DFT results

[DFT (r2SCAN)] Cu3 Pd3 Pt1 (space group R-3, rhombohedral): Drude plasma energy ħΩ_p = 3.64 eV, root-mean-square Fermi velocity = 2.79 ×10⁵ m/s, bulk resistivity × electron mean free path = 13.2 ×10⁻¹⁶ Ω m², ωp,min = 3.32 eV, largest principal plasma frequency = 4.20 eV, best-axis ρλ = 9.97 ×10⁻¹⁶ Ω m²
[DFT (r2SCAN)] In1 Nb1 Rh1 (space group Immm, orthorhombic): Drude plasma energy ħΩ_p = 4.01 eV, root-mean-square Fermi velocity = 5.12 ×10⁵ m/s, bulk resistivity × electron mean free path = 16.9 ×10⁻¹⁶ Ω m², ωp,min = 3.16 eV, largest principal plasma frequency = 5.14 eV, best-axis ρλ = 12.3 ×10⁻¹⁶ Ω m²
[DFT (r2SCAN)] Ca2 Pt5 Si3 (space group Ibam, orthorhombic): Drude plasma energy ħΩ_p = 2.74 eV, root-mean-square Fermi velocity = 3.06 ×10⁵ m/s, bulk resistivity × electron mean free path = 22.3 ×10⁻¹⁶ Ω m², ωp,min = 2.59 eV, largest principal plasma frequency = 3.00 eV, best-axis ρλ = 20.3 ×10⁻¹⁶ Ω m²
[DFT (r2SCAN)] B4 Cr1 V1 (space group P6/mmm, hexagonal): Drude plasma energy ħΩ_p = 3.51 eV, root-mean-square Fermi velocity = 3.39 ×10⁵ m/s, bulk resistivity × electron mean free path = 15.0 ×10⁻¹⁶ Ω m², ωp,min = 3.15 eV, largest principal plasma frequency = 3.68 eV, best-axis ρλ = 13.8 ×10⁻¹⁶ Ω m²
[DFT (r2SCAN)] Pd4Ag4Au5 (space group I4/m): Drude plasma energy ħΩ_p = 5.24 eV, root-mean-square Fermi velocity = 7.80 ×10⁵ m/s, bulk resistivity × electron mean free path = 15.1 ×10⁻¹⁶ Ω m², ωp,min = 5.00 eV, largest principal plasma frequency = 5.35 eV, best-axis ρλ = 14.6 ×10⁻¹⁶ Ω m²
[DFT (r2SCAN)] Al1 Ba1 Pt2 Zn1 (space group I-4m2, tetragonal): Drude plasma energy ħΩ_p = 5.00 eV, root-mean-square Fermi velocity = 6.86 ×10⁵ m/s, bulk resistivity × electron mean free path = 14.3 ×10⁻¹⁶ Ω m², ωp,min = 4.61 eV, largest principal plasma frequency = 5.19 eV, best-axis ρλ = 12.8 ×10⁻¹⁶ Ω m²
[DFT (r2SCAN)] La1 N1 P1 Ru2 (space group Cmcm, orthorhombic): Drude plasma energy ħΩ_p = 3.62 eV, root-mean-square Fermi velocity = 3.56 ×10⁵ m/s, bulk resistivity × electron mean free path = 14.5 ×10⁻¹⁶ Ω m², ωp,min = 2.97 eV, largest principal plasma frequency = 3.91 eV, best-axis ρλ = 12.7 ×10⁻¹⁶ Ω m²
[r2SCAN+rVV10] MnRuSb6 (space group C2/m): Drude plasma energy ħΩ_p = 0.79 eV, root-mean-square Fermi velocity = 4.20 ×10⁵ m/s, bulk resistivity × electron mean free path = 366 ×10⁻¹⁶ Ω m², ωp,min = 0.76 eV, largest principal plasma frequency = 0.83 eV, best-axis ρλ = 326 ×10⁻¹⁶ Ω m²